{"compound": "CuC2N3 (copper(I) dicyanamide)", "space_group": "Pnma, #62", "system": "at 4 GPa", "method": "r2SCAN", "computed band gap [eV]": 2.49}